Calculated properties

According to LDA+U, Ti2CoMgO6 in R3, #146 (+1.2% uniaxial strain parallel to [1-100]) has a net moment of 0.30 μB/atom. According to DFT (PBEsol), MgMnSeTe in Pm (-1% uniaxial strain along [001]) has a net moment of 0.00 μB/atom. According to r²SCAN+D4, EuTe (europium(II) telluride) in Fm-3m, #225 has a net moment of 3.50 μB/atom. According to DFT (PBEsol), VNaS2 in P-3m1, #164 has a net moment of 0.50 μB/atom.